Computed values

Crystal  Space group  Theory  Remark  Result  observed
Li2AgSn2  I41/amd  DFT (r2SCAN)  -  red-green coordinate a* minus yellow-blue coordinate b* -3  -
ScMgS$_2$  R$\bar{3}$m  DFT (r2SCAN)  -  ρ$_{calc}$ 3.12 g/cm^3; energy relative to the most stable decomposition products 90 meV/atom; DOS at the Fermi level 0.42 per eV per atom  -
Be$_2$Ni$_3$Si$_3$  R3m  phonons alone in r2SCAN, at 300 K  -  electron λ$_{mfp}$ (300 K, r2SCAN) 13.4 nm  -
Zn$_2$CaP$_2$  P$\bar{3}$m1  DFT (r2SCAN)  -  heat of formation -0.85 eV/atom  -
PbPd$_2$Lu$_2$  P4/mbm  r2SCAN+rVV10  -  heat of formation -0.87 eV/atom  -
Ti$_{15}$Nd$_{14}$O$_{39}$S$_{12}$  Pmm2  DFT (r2SCAN)  -  average volume per atom 15.3 Å3/atom  -
Hg$_2$Ra$_3$  P4/mbm  DFT (r2SCAN)  -  heat of formation -0.38 eV/atom  -
ZnKH$_3$  R3m  hybrid DFT (HSE06)  -  calculated smallest direct gap 4.67 eV  -
CdI2-type rhodium ditelluride  -  r2SCAN+rVV10, from the Fermi surface  -  average plasma frequency ω$_p$ 5.33 eV  -
Nb$_2$NS$_2$  P$\bar{3}$m1  DFT (LDA)  -  average volume per atom 15.2 Å3/atom  -
rubidium hexafluoronickelate(IV)  Fm$\bar{3}$m  hybrid DFT (HSE06)  -  calculated smallest direct gap 4.69 eV  -
sodium sulfite  P$\bar{3}$  DFT (r2SCAN)  -  ε$_∞$ 2.44; lowest optical phonon frequency 90 cm⁻¹; top of the phonon spectrum at Γ with the LO–TO correction applied 1041 cm⁻¹; inverse effective dielectric constant (1/ε$_∞$ − 1/ε_0) 0.251  -
SrHgC4  P6/mmm  r2SCAN+rVV10  -  average volume per atom 15.6 Å3/atom  -
Cs2CaGeBr6  Fm-3m  r2SCAN+rVV10  -  ρ$_{calc}$ 4.07 g/cm^3; energy relative to the most stable decomposition products 27 meV/atom; energy of cohesion 3.39 eV/atom  -
MgY$_3$N  Pm$\bar{3}$m  DFT (PBE)  -  heat of formation -0.72 eV/atom  -
Mg9AgSi5  I-4  DFT (r2SCAN)  -  calculated energy gap 0.00 eV  -
AcBiBr6  P-6  hybrid DFT (HSE06)  -  calculated smallest direct gap 3.33 eV  -
Sc$_2$BC$_2$  I4/mmm  DFT (r2SCAN)  -  phonon-limited resistivity at room temperature along the most conductive direction (r2SCAN) 12.17 uOhm cm; ratio of the largest to the smallest principal resistivity calculated with r2SCAN 2.49; phonon contribution to the resistivity at 77 K (Ziman formula, r2SCAN meta-GGA) 0.91 uOhm cm; phonon-limited TCR at room temperature 0.49 % per K; τ$_{Drude}$ (300 K, r2SCAN) 16.2 fs; intraband plasma energy at the r2SCAN level 3.86 eV  -
Zn$_2$Li$_2$Se$_3$  R$\bar{3}$m  HSE06+D3  -  calculated smallest direct gap 2.47 eV; ρ$_{calc}$ 4.61 g/cm^3; energy relative to the most stable decomposition products 87 meV/atom  -
VZnAgO$_4$  I$\bar{4}$  G0W0 with the Bethe-Salpeter equation (from r2SCAN)  estimated for the indirect exciton, with the direct one at 3.39 eV  calculated optical energy gap from BSE on top of G0W0 3.23 eV  -
ThLi$_2$Cl$_6$  C2/m  r2SCAN+rVV10  -  net magnetic moment μ 0.00 μB/atom  -
Pb$_2$SbCl  P$\bar{6}$m2  r2SCAN with spin-orbit coupling  -  E$_{inv}$ (r2SCAN, negative for inverted bands) -0.77 eV  -
purple plague (AuAl2)  Fm-3m  DFT (LDA)  -  heat of formation -0.50 eV/atom  formation enthalpy -0.437 eV/atom (298 K)
ScNiAs  F-43m  r2SCAN+rVV10  -  lowest optical phonon frequency 215 cm⁻¹; top of the phonon spectrum at Γ with the LO–TO correction applied 295 cm⁻¹  -